At the r2SCAN level, ScHf<sub>5</sub>Zr<sub>6</sub> [Cmmm, No. 65] shows a reflectance (450 nm) of 48 %, a reflectance (550 nm) of 52 %, a reflectance (633 nm) of 59 % and a reflectance (650 nm) of 61 %.
At the r2SCAN level, Pd<sub>2</sub>Te [Pnma, No. 62] shows an elastic constant (C11) of 167 GPa, an elastic constant (C12) of 75.6 GPa, an elastic constant (C13) of 102 GPa, an elastic constant (C22) of 126 GPa, an elastic constant (C23) of 98.6 GPa and an elastic constant (C33) of 183 GPa.
At the r2SCAN level, NaTlGeO4 [Pnma] shows a field gradient Vzz (Na) of 1.06 ×10²¹ V/m², a field gradient's asymmetry (Na) of 0.35, a quadrupole coupling size (Na) of 2.66 MHz, a highest NQR line (Na) of 1.36 MHz, a field gradient Vzz (Tl) of 18.1 ×10²¹ V/m² and a field gradient's asymmetry (Tl) of 0.75.
At the r2SCAN+U level, CrMoO3 [R-3] shows an elastic constant (C15) of 17.4 GPa.
According to r2SCAN + spin-orbit coupling, LiAu3TiTe4 [P-43m] has a valence split off energy of 0.21 eV, a valence spin splitting of 2 meV, a conduction spin splitting of 1 meV and a conduction spin splitting coefficient α of 0.08 eV Å.
According to r2SCAN+rVV10, C<sub>28</sub>H<sub>28</sub>Br<sub>2</sub>N<sub>2</sub>O<sub>12</sub> [P-1, No. 2] has a volume of 9.7 Å³/atom.
At the r2SCAN+rVV10 shifted to the HSE06 gap level, Sc(NH<sub>3</sub>)<sub>2</sub>Cl<sub>3</sub> [P-1, No. 2] shows a refractive index at long wavelengths of 1.71, an electronic permittivity of 2.91, a refractive index at 589 nm of 1.73, a birefringence at long wavelengths of 0.021, a birefringence at 589 nm of 0.023 and a Abbe number of 37.
According to r2SCAN, Au3Zn5 [C2/m] has a nearest neighbours (Zn–Zn) of 2.55 Å, a nearest neighbours (Au–Au) of 2.58 Å and a nearest neighbours (Au–Zn) of 2.62 Å.
According to r2SCAN+rVV10, Cs<sub>2</sub>Cu<sub>2</sub>NpSe<sub>4</sub> [C2/m, No. 12] has a hole mass (along b) of 0.40 m_e and a hole mass (along a) of 4.7 m_e.
At the HSE06 level, CrSnF<sub>4</sub> [C2/c, No. 15] shows a sizes of the largest moments within atomic spheres (Cr) of 3.13 μB.
At the r2SCAN level, La<sub>2</sub>Zn<sub>3</sub>In<sub>5</sub> [Ibam, No. 72] shows a unscreened plasma energy of free electrons of 3.78 eV, a least unscreened plasma energy over polarisations of 2.80 eV, a lowest plasmon of 11.97 eV, a plasmonic quality −ε1/ε2 at 633 nm of 0.06, a sunlight absorbed by an opaque piece of 39 % and a daylight through a 10 nm film of 16 %.
According to r2SCAN+rVV10, C<sub>11</sub>H<sub>14</sub>Cl<sub>3</sub>NO<sub>6</sub> [P2<sub>1</sub>, No. 4] has an electron density of states mass of 10 m_e, an effective density of conduction states at 300 K of 8.1e+20 per cm³, a distance to the next conduction band of 0.00 eV, a hole density of states mass of 19 m_e, an effective density of valence states at 300 K of 2.1e+21 per cm³ and a distance to the next valence band of 0.00 eV.
According to r2SCAN, Y2Pd5Cu2Zn [P4/mbm] has an electrons per atom (filled shells, Y 4d) of 2.0, a band centre from the Fermi level (filled shells, Y 4d) of -3.08 eV, an electrons per atom (filled shells, Pd 4d) of 9.4, a band centre from the Fermi level (filled shells, Pd 4d) of -3.17 eV, an electrons per atom (filled shells, Cu 3d) of 9.7 and a band centre from the Fermi level (filled shells, Cu 3d) of -3.21 eV.
At the r2SCAN level, Na<sub>4</sub>ScU<sub>3</sub>N<sub>8</sub> [R-3m, No. 166] shows a field gradient Vzz (Sc) of 4.19 ×10²¹ V/m², a field gradient's asymmetry (Sc) of 0.22, a quadrupole coupling size (Sc) of 22.3 MHz and a highest NQR line (Sc) of 4.76 MHz.
According to r2SCAN+rVV10, EuMg<sub>2</sub>Sb<sub>2</sub> [P-3m1, No. 164] has a largest spin moment within a sphere of 6.92 μB.
According to r2SCAN+U, SrLa3Ni2O8 [Amm2] has an electron mass (along b) of 0.82 m_e, an electron mass (along a) of 1.7 m_e and an electron mass (along c) of 11 m_e.
According to r2SCAN+rVV10, Tl3CmS3 [P21/m] has a nearest neighbours (Cm–S) of 2.76 Å and a nearest neighbours (Tl–S) of 2.91 Å.
According to r2SCAN, VCuZnAl [P4mm, No. 99] has an energy of formation of -0.20 eV/atom.
According to r2SCAN, Rb<sub>3</sub>AcNb<sub>2</sub>O<sub>8</sub> [P-3m1, No. 164] has an electrons per atom (filled shells, Nb 4d) of 2.8, a band centre from the valence band top (filled shells, Nb 4d) of -2.38 eV, an electrons per atom (filled shells, O 2p) of 4.9 and a band centre from the valence band top (filled shells, O 2p) of -1.25 eV.
According to r2SCAN, Ba5In5O12 [P-1] has a mean Bader charge (Ba) of 1.54 e, a mean Bader charge (In) of 1.72 e and a mean Bader charge (O) of -1.36 e.
At the r2SCAN level, Sc<sub>6</sub>Ir<sub>5</sub>Cu [Cmmm, No. 65] shows a nearest neighbours (Sc–Ir) of 2.77 Å and a nearest neighbours (Sc–Cu) of 2.78 Å.
According to r2SCAN, Sc2Co3Ru [R-3m] has a mean Bader basin volume (Sc) of 10.8 Å³, a mean Bader basin volume (Co) of 15.0 Å³ and a mean Bader basin volume (Ru) of 20.3 Å³.
At the HSE06 level, Zn<sub>2</sub>InSbO<sub>6</sub> [R3, No. 146] shows a calculated least direct gap of 3.09 eV, a calculated band gap with spin-orbit coupling of 3.08 eV and a calculated least direct gap with spin-orbit coupling of 3.08 eV.
According to r2SCAN+U, Ni<sub>3</sub>Cr<sub>2</sub>Ti(PO<sub>4</sub>)<sub>6</sub> [R3, No. 146] has a log moment slope with log volume of 0.58 and a hydrostatic bulk modulus of 140 GPa.